Computed values

Q: What does DFT-r2SCAN give for CaLa2YCo [P4/mmm]?
A: The R(450 nm) is 56 %, the R(550 nm) is 54 %, the R(633 nm) is 53 % and the R(650 nm) is 54 %.

Task: estimate the DFT-r2SCAN result for BaMnRuP2 [I-4m2].
Answer: magnetic moment on the manganese atom 2.84 Bohr magnetons, magnetic moment on the ruthenium atom -0.30 Bohr magnetons and magnetic moment on the phosphorus atom -0.09 Bohr magnetons